First-principles data

Co in place of one N atom 2.1 Å below the TiN(100) surface
functional: RPBE on rescaled rev-vdW-DF2 geometries
remark: the same calculation in rev-vdW-DF2 missed its lab check on pure metals; a lower state may have been missed; a lower magnetic state may have been missed; reference state: a lower magnetic state may have been missed
segregation energy (from the like site 4.3 Å deep, negative if this site is favored): -0.04 eV

hexagonal Zr [P63/mmc], fluorine interstitial at the I2 intrinsic stacking fault on the (0001) plane
functional: RPBE on r2SCAN geometries
remark: not checked against measurements
segregation energy (on the lowest site in the fault, negative if bound): -0.137 eV